r2SCAN run on Mo2CoB2 (space group #71) finished: λep = 0.35, partial λ of the lowest three phonon branches relative to λ_tot = 29 %, superconducting Tc = 0.17 K, Tc^aniso = 0.29 K, superconducting transition temperature from the McMillan formula = 0.19 K, Allen-Dynes superconducting critical temperature = 0.19 K